Computed values

[r2SCAN+rVV10] clean 2×1-reconstructed Si(001) with two top layers of Ge, reaction SiH3CH3(g) → SiH2CH3* + H* (dissociative adsorption) at the two atoms of one dimer (bare Ge and bare Ge), 2.36 nm² simulation cell: bond distance of the new Si-Ge bond in the product state = 2.37 Å, bond distance of the new H-Ge bond in the product state = 1.54 Å
[r2SCAN+rVV10] Ge(001)-(2×1) with all other surface sites capped by H, reaction SiH2Cl2(g) → SiH2Cl* + Cl* (dissociative adsorption; SiH2Cl goes to the Ge atom and Cl to the B atom) at the two atoms of one dimer (bare Ge and bare B), 2.56 nm² simulation cell (remark: its electronic state is in doubt): bond distance of the new Si-Ge bond in the product state = 2.37 Å, bond distance of the new Cl-B bond in the product state = 1.84 Å